Computed values

According to r²SCAN with HSE06 band edges, a LuSn/zirconia stack (remark: a learned potential made the glass; doubtful) has a hole barrier of 4.32 eV.
According to r²SCAN with HSE06 band edges, an Al3Sr/zirconia stack (remark: a learned potential made the glass; doubtful) has a hole barrier of 4.31 eV.
At the r²SCAN with hybrid band edges level, amorphous Al0.5Sn0.5O1.5N0.17 on GaN (remark: a learned potential made the glass) shows a hole barrier of 0.552 eV.
At the r²SCAN with hybrid band edges level, a film of Zr0.8Sc0.2O1.9 on 4H-SiC (remark: a learned potential made the glass) shows a hole barrier of 2.13 eV.
According to r²SCAN with HSE06 band edges, a GaLa/hafnium oxide stack (remark: a learned potential made the glass; doubtful) has a hole barrier of 4.63 eV.
At the r²SCAN with HSE06 band edges level, Ti3Ta on amorphous Al2O3 (remark: a learned potential made the glass; doubtful) shows a hole barrier of 4.65 eV.
At the r²SCAN with HSE06 band edges level, CaIn on amorphous Al2O3 (remark: a learned potential made the glass; doubtful) shows a hole barrier of 5.03 eV.
At the r²SCAN with HSE06 band edges level, an AlHf/zirconia stack (remark: a learned potential made the glass; doubtful) shows a hole barrier of 4.13 eV.